Within HSE06+BSE, SrBi2PbO6 in R3 is found to have a binding energy Eb of the lowest-energy direct exciton of 0.660 eV, an excitation energy of the lowest-lying bright excitonic state of 2.462 eV and a strong-absorption onset (α = 10 μm⁻¹) of 2.648 eV.